First-principles data

We ran ωB97X-D3(BJ) on the Ti(CH3)Cl3 + Zn(C2H5)2 → Ti(C2H5)(CH3)Cl2 + Zn(C2H5)Cl TS (ligand exchange, gas phase) (reaction path with spin multiplicity 1) and found that its bond-forming Zn···Cl distance is 2.38 Å and its Mayer bond order of the incipient Zn···Cl bond is 0.46.